We ran DFT-PBEsol on a two-dimensional structure of Hf4SeS7 and found that its VBM depth below vacuum is 6.2 eV.
When the (010) facet of demicheleite-(I) (bismuth sulfide iodide) (6.3 Å film) is calculated with DFT (r2SCAN), the VBM depth below vacuum is 5.8 eV. In experiments on BiSI (Pnma), the ionisation energy is 6.1 eV (approximate, BiOI contamination on sample surface).